Calculated properties

At the r2SCAN-D4//ωB97X-D3(BJ) level, the gas-phase protolysis Ni(CH2CHCH2)Cp + CH3C(O)OH → Ni(CH3C(O)O)Cp + CH3CHCH2 (remark: the same calculation in ωB97M-V missed its lab check on transition metals' reaction enthalpies) shows a reaction enthalpy at 298 K of -8.5 kJ/mol.

At the CCSD(T)//ωB97X-D3(BJ) level, vapor-phase GeH2 insertion into a bond of SiCl(CH3)3 producing CH3Si(CH3)2GeH2Cl shows a reaction enthalpy at 298 K of -136.7 kJ/mol.

According to r2SCAN-D4//ωB97X-D3(BJ), the gas-phase oxidative addition NbHCp2 + Si2H6 → NbH(SiH3)2Cp2 (remark: the same calculation in ωB97M-V missed its lab check on transition metals' reaction enthalpies) has a reaction enthalpy at 298 K of -152.9 kJ/mol.

According to r2SCAN-D4//ωB97X-D3(BJ), the gas-phase ligand exchange BCl3 + Si(CH3)3(N(CH3)2) → BCl2N(CH3)2 + SiCl(CH3)3 (remark: not checked against measurements) has a reaction enthalpy at 298 K of -122.6 kJ/mol.